{"compound": "Ta2SrLi2Te7", "space_group": "I4/mmm", "method": "PBEsol", "unit cell dimension a [Å]": 5.597, "lattice constant c [Å]": 20.91, "density [g cm⁻³]": 6.879, "average nearest-neighbor distance [Å]": 2.815}
{"compound": "zinc metasilicate (ZnSiO3)", "space_group": "C2/m", "method": "PBE", "unit cell dimension a [Å]": 12.31, "cell parameter along the b axis [Å]": 2.855, "lattice constant c [Å]": 5.818, "density [g cm⁻³]": 4.775, "average nearest-neighbor distance [Å]": 1.776, "conventional unit-cell parameter β [°]": 105.8, "measured": "ZnSiO3 (ilmenite, R-3): density 5.253 g/cm³ (X-ray density, powder X-ray diffraction)"}
{"compound": "MoSeTe", "space_group": "P-6m2", "method": "PBE+D3(BJ)", "unit cell dimension a [Å]": 3.384, "lattice constant c [Å]": 13.21, "density [g cm⁻³]": 7.674, "average nearest-neighbor distance [Å]": 2.625}
{"compound": "FeMnC2O6", "space_group": "R-3", "system": "+1.5% biaxial strain in the (0001) plane", "method": "PBE", "unit cell dimension a [Å]": 4.834, "lattice constant c [Å]": 15.37, "density [g cm⁻³]": 3.698, "average nearest-neighbor distance [Å]": 1.480, "shortest O nearest-neighbour distance [Å]": 1.300, "longest center-to-vertex distance in the O coordination polyhedron [Å]": 1.300}
{"compound": "Zr3HfCN3", "space_group": "Amm2", "method": "PBEsol", "unit cell dimension a [Å]": 3.227, "cell parameter along the b axis [Å]": 6.473, "lattice constant c [Å]": 9.136, "density [g cm⁻³]": 8.809, "average nearest-neighbor distance [Å]": 2.266}
{"compound": "HfZr2TiO8", "space_group": "P-4m2", "system": "at 16 GPa", "method": "PBE", "unit cell dimension a [Å]": 3.496, "lattice constant c [Å]": 10.12, "density [g cm⁻³]": 7.211, "average nearest-neighbor distance [Å]": 2.022}
{"compound": "MoWTeSe3", "space_group": "P1", "system": "+1% uniaxial strain along [001]", "method": "r2SCAN+rVV10", "unit cell dimension a [Å]": 3.353, "cell parameter along the b axis [Å]": 5.871, "lattice constant c [Å]": 13.88, "density [g cm⁻³]": 8.070, "average nearest-neighbor distance [Å]": 2.564, "shortest Se nearest-neighbour distance [Å]": 2.533}
{"compound": "Na2NBr", "space_group": "P-6m2", "method": "r²SCAN", "unit cell dimension a [Å]": 3.970, "lattice constant c [Å]": 11.97, "density [g cm⁻³]": 2.844, "average nearest-neighbor distance [Å]": 2.423}
{"compound": "Ca3SiSe", "space_group": "P3m1", "method": "r²SCAN", "unit cell dimension a [Å]": 4.695, "lattice constant c [Å]": 7.512, "density [g cm⁻³]": 2.631, "average nearest-neighbor distance [Å]": 2.962}
{"compound": "Al4NiTm", "space_group": "Cmcm", "method": "PBE", "unit cell dimension a [Å]": 4.040, "cell parameter along the b axis [Å]": 15.24, "lattice constant c [Å]": 6.627}
{"compound": "Al2In2NAs3", "space_group": "Pm", "system": "-1.2% uniaxial strain along [100]", "method": "LDA", "unit cell dimension a [Å]": 5.348, "cell parameter along the b axis [Å]": 3.818, "lattice constant c [Å]": 8.057, "density [g cm⁻³]": 5.273, "average nearest-neighbor distance [Å]": 2.247, "shortest As nearest-neighbour distance [Å]": 2.408}
{"compound": "Na2O", "space_group": "Fm-3m", "system": "-1.2% uniaxial strain along [111]", "method": "PBE", "unit cell dimension a [Å]": 5.584, "density [g cm⁻³]": 2.365, "average nearest-neighbor distance [Å]": 2.396, "shortest Na nearest-neighbour distance [Å]": 2.396, "longest center-to-vertex distance in the Na coordination polyhedron [Å]": 2.425, "mean lateral strain ε_lat [%]": 0.336, "measured": "unstrained Na2O (Fm-3m): density 2.39 g/cm³ (298 K); unstrained Na2O (fluorite, Fm-3m): a = 5.55 Å (X-ray diffraction)"}